DFT results

[rev-vdW-DF2] calcium orthostannate in Pnma: computed band gap = 2.5 eV; vs expt.: Ca2SnO4 (Pbam): band gap 5.05 eV
[vdW-DF-cx] BaCaLa2O5 in Immm: computed band gap = 2.4 eV
[HSE06] zinc-blende gallium nitride in F-43m, [110], [001] shear strain component = +4.5%: computed band gap = 2.8 eV; vs expt.: unstrained GaN (cubic, F-43m): band gap 3.23 eV (300 K)
[PBEsol] ScAl3N4 in Amm2, +2% biaxial strain in the (010) plane: computed band gap = 2.8 eV
[TM] Ba2Bi2O7 in Imma: computed band gap = 0.5 eV
[HSE06] Hg2ZnSSe2 in Cm: computed band gap = 0.6 eV
[HSE06] AuGaSe2 in I-42d, lattice fixed to that of AgGaSe2: computed band gap = 0.2 eV
[MS-PBEl] W3In in Pm-3n: computed band gap = 0.0 eV
[ωB97X] SbN9 in R-3, P = 4 GPa: computed band gap = 7.6 eV
[HSE12s] In5Al in C2/m (remark: doubtful: it relaxed to a cell whose proportions differ from the given one's by over 8%): computed band gap = 0.0 eV
[HSE06] HfMoGe in Pnma, -0.5% biaxial strain in the (010) plane: computed band gap = 0.0 eV
[HSE06] Cs2Y2S3Te in P3m1, biaxial ε_∥ = -4.5%, (0001) plane: computed band gap = 1.0 eV